With MACE-MPA-0 (machine-learned potential), we obtain for PbSi2N4 (I-42d, #122) a ΔE_f of -0.3 eV/atom. With MACE-MPA-0 (machine-learned potential), we obtain for ordered Ba0.5Sr0.5Hf0.5Zr0.5O3 (P42/mmc, #131) a ΔE_f of -3.4 eV/atom. Calculations on Sr2HfTaO6 (P4/mmm) with GGA-PBEsol yield a ΔE_f of -3.2 eV/atom. Calculations on Cd6SeTe5 (P2/m, #10) with PET-OMAD-S (machine-learned potential) yield a ΔE_f of -0.3 eV/atom. Calculations on AlNiCu2 (Fm-3m, #225) with r²SCAN yield a ΔE_f of -0.2 eV/atom. Calculations on ZrSi3C2Ge2 (P3m1) with rev-vdW-DF2 yield a ΔE_f of 0.1 eV/atom. Calculations on NiInBr3 (Pnma, #62) with PET-OMat-S (machine-learned potential) yield a ΔE_f of -0.6 eV/atom. With r²SCAN, we obtain for α-quartz GeO2 (remark: doubtful: it includes the strain energy of another functional's geometry) a ΔE_f of -1.7 eV/atom. Experiment gives it a formation enthalpy of -555 kJ/mol (β, trigonal). With MACE-MPA-0 (machine-learned potential), we obtain for PbZnSeTe (P3m1) a ΔE_f of -0.4 eV/atom. With GGA-PBE, we obtain for ZrSi5N8 (Pm, #6) a ΔE_f of -1.0 eV/atom. With GGA-PBE, we obtain for NiAs-type MoN (remark: doubtful: it includes the strain energy of another functional's geometry) a ΔE_f of -0.1 eV/atom. In experiments on MoN (phase not stated), the formation enthalpy is -70 kJ/mol. Calculations on Pb4GeSeTe4 (R3m, #160) with GGA-PBEsol yield a ΔE_f of -0.3 eV/atom. Calculations on GaNaTe2 (P4/mmm, #123) with GGA-PBEsol yield a ΔE_f of -0.3 eV/atom. Calculations on AlSb with GGA-PBE yield a ΔE_f of -0.2 eV/atom. In experiments on it, the formation enthalpy is -50.2 kJ/mol, or -0.26 eV/atom (cubic, 298 K). Calculations on Ir5Pt3Si4 (P3m1, #156) with GGA-PBEsol yield a ΔE_f of -0.5 eV/atom. With r²SCAN+D4, we obtain for Ga5P3As2 (R3m) a ΔE_f of -0.5 eV/atom. With GGA-PBEsol, we obtain for Pd4WNb3Si4 (Pm, #6) a ΔE_f of -0.6 eV/atom. Calculations on InGaY2N4 (P-42m) with PBE+D2 (remark: doubtful: it includes the strain energy of another functional's geometry) yield a ΔE_f of -0.8 eV/atom. Calculations on Mg3Zr (Pm-3m, #221) with PET-OMat-S (machine-learned potential) yield a ΔE_f of 0.1 eV/atom. With LDA, we obtain for ordered MoS0.25Se0.25Te1.5 (P3m1, #156) (remark: doubtful: it includes the strain energy of another functional's geometry) a ΔE_f of -0.4 eV/atom. Calculations on In2GeSiO7 (Cm, #8) with GGA-PBEsol yield a ΔE_f of -2.0 eV/atom. Calculations on TaNbCN (P-6) with PET-OMat-S (machine-learned potential) yield a ΔE_f of -0.7 eV/atom. Calculations on ZnCdMgO3 (Cm, #8) with GGA-PBEsol yield a ΔE_f of -1.7 eV/atom. With LDA, we obtain for Pt2Mn3Re3 (P-6m2, #187) a ΔE_f of -0.2 eV/atom.